amorphous InGaZnO4 of low density (5.53 g/cm³), In atom (with a share of the trapped electrons; neighbours O at 2.14, 2.21, 2.30 and 2.42 Å; nearest metal Zn at 2.61 Å; 4.13 Å from the defect) at an O vacancy holding one H (charge -1; as H on metal; the missing O was bonded to 1 Ga and 2 Zn; nearest metals Ga at 1.6 Å, Zn at 2.4 Å, Zn at 2.8 Å, Zn at 3.3 Å and Ga at 3.3 Å) by LAK ΔSCF on r2SCAN geometries (remark: not checked against measurements; a learned potential made the glass; metals trap two of the electrons, and in HSE06 such forms are almost never as stable as charge +1; without the cell's charged background, about 0.2 eV higher per unit of positive charge) → ΔBE(In 3d) relative to the In mean in the defect-free film 0.05 eV